Simulation summary

Sr2Rh2Al (C2/c) was studied in DFT (r2SCAN), where its unscreened Drude plasma energy equals 3.20 eV, its lowest principal unscreened plasma frequency equals 2.96 eV, its lowest volume plasmon energy Ep equals 9.78 eV, its solar absorptance αs (opaque) equals 48 %, its fraction of daylight transmitted by a 10-nm-thick film equals 29 % and its width of the energy range where the principal components of Re ε differ in sign equals 0.00 eV. Within DFT (r2SCAN), Al4Au4Y3 (No. 71) is found to have an unscreened Drude plasma energy of 4.54 eV, a lowest principal unscreened plasma frequency of 3.42 eV, a lowest volume plasmon energy Ep of 12.58 eV, a −ε1/ε2 at 633 nm of 0.60, a solar absorptance αs (opaque) of 40 % and a fraction of daylight transmitted by a 10-nm-thick film of 46 %. Within DFT (r2SCAN), AlGaAu6 (No. 139) is found to have an unscreened Drude plasma energy of 7.59 eV, a lowest principal unscreened plasma frequency of 6.80 eV, a −ε1/ε2 at 633 nm of 1.2, a solar absorptance αs (opaque) of 25 %, a fraction of daylight transmitted by a 10-nm-thick film of 36 % and a width of the energy range where the principal components of Re ε differ in sign of 0.00 eV. Within DFT (r2SCAN), Zr2AsN (P63/mmc) is found to have an unscreened Drude plasma energy of 3.07 eV, a lowest principal unscreened plasma frequency of 2.64 eV, a lowest volume plasmon energy Ep of 19.21 eV, a solar absorptance αs (opaque) of 44 %, a fraction of daylight transmitted by a 10-nm-thick film of 28 % and a width of the energy range where the principal components of Re ε differ in sign of 0.00 eV.